DFT results

* (100)-oriented orthorhombic HfSnO4 surface [No. 65], slab thickness = 10.3 Å: GGA-PBE surface formation energy 0.96 J/m^2